Calculated properties

palladium monotelluride [Cmcm, orthorhombic] by BEEF-vdW => DOS near E_F (about ±0.2 eV) 0.482 states/eV per atom, Fermi velocity averaged over the Fermi surface 5.160 10⁵ m/s, Drude plasma energy ħω_p averaged over directions 4.355 eV, bulk resistivity × MFP, directional mean 17.39 10⁻¹⁶ Ω m²
MgHg3RhNi intermetallic [C2/m, monoclinic] by MACE-MPA-0 (machine-learned potential) (remark: without LO-TO splitting) => highest Γ-point phonon frequency 263 cm^-1
Sr4PtAu [P4/mmm] by rev-vdW-DF2 => DOS near E_F (about ±0.2 eV) 0.612 states/eV per atom
ordered MgS0.6Te0.4 [I-4m2, tetragonal] by HSE => computed bandgap energy 2.85 eV
La2NiPd intermetallic [P4/mmm, tetragonal] by DFT-LDA => computed bandgap energy 0.00 eV
ZnSnAsSb [R3m, rhombohedral] by TM => volume 27.5 A^3/atom
Ti4Ru [I4/m] by AM05 => DOS near E_F (about ±0.2 eV) 1.371 states/eV per atom
ZrMoSe2Te2 [P2/m, monoclinic] by HSE => computed bandgap energy 0.00 eV